DFT results

HSE06 + spin-orbit coupling gives p-type transport in N2H9InP2O8 (Fdd2) (remark: The holes are so heavy that they may hop rather than move in bands, which the calculation assumes) a maximum PF/τ at 900 K of 8.9 ×10¹⁰ W/(m K² s).

r2SCAN with HSE06 band edges gives C on N's site in SrWON2 (P1) (site 1a at 1.0 0.03 0.5, in equilibrium with the phases into which the crystal would decompose) a defect formation energy of the +1 charge state for EF at the valence band edge of 2.79 eV.

r2SCAN+rVV10 predicts that Cs6Au2ICl3 (C2/m) has an EFG tensor eigenvalue Vzz for Au of 1.73 ×10²¹ V/m², an asymmetry parameter of the electric field gradient at Au of 0.37, a modulus of the gold nuclear quadrupole coupling e²Qq/h of 22.9 MHz and an Au NQR frequency ν_NQR (highest line) of 11.7 MHz.

DFT-r2SCAN predicts that Sr6NiZn (Amm2) has a modulus of the zinc nuclear quadrupole coupling e²Qq/h of 19.6 MHz and a Zn NQR frequency ν_NQR (highest line) of 5.68 MHz.

r2SCAN+U gives chromium metaphosphate (P21/c) (at T = 600 K) an intragranular κ_lat along the a axis (grain size 100 nm) of 1.4 W/(m K), a κL along b in a single 100 nm grain of 1.3 W/(m K) and a c-axis lattice thermal conductivity of a single 100 nm grain of 1.8 W/(m K).

DFT-r2SCAN gives Sc5PtGa4 (P4/mmm) an EFG tensor eigenvalue Vzz for Pt of -7.31 ×10²¹ V/m² and an asymmetry parameter of the electric field gradient at Pt of 0.00.

r2SCAN+rVV10 predicts that a Pd3S(001) [Cmcm]/AlGaN2(100) [Pmc21] [wurtzite (11-20)] stack has an interfacial dipole energy of 0.60 eV.

HSE06 + spin-orbit coupling gives lead sesquioxide (Cmcm) a thermoelectric power of the undoped crystal at 900 K with density-of-states scattering of -1027 μV K⁻¹.

HSE06 + spin-orbit coupling predicts that electrons in MgTiSiO5 (Cc) has a maximum PF/τ at 300 K of 17 ×10¹⁰ W/(m K² s), a maximum PF/τ at 600 K of 33 ×10¹⁰ W/(m K² s) and a maximum PF/τ at 900 K of 39 ×10¹⁰ W/(m K² s).

r2SCAN+U gives lithium manganese sulfate (P21/c) (at T = 300 K) a κL along a of 2.9 W/(m K), a b-direction phonon thermal conductivity kph of 2.3 W/(m K) and a lattice thermal conductivity κl in the c direction of 2.7 W/(m K).

HSE06 + spin-orbit coupling gives p-type transport in NaZnSiO3(OH) (P212121) a maximum PF/τ at 900 K of 29 ×10¹⁰ W/(m K² s).

r2SCAN+rVV10 gives CsK2Au3P2 (R-3m) an EFG tensor eigenvalue Vzz for Au of -53.3 ×10²¹ V/m², an asymmetry parameter of the electric field gradient at Au of 0.05, a modulus of the gold nuclear quadrupole coupling e²Qq/h of 705 MHz and an Au NQR frequency ν_NQR (highest line) of 353 MHz.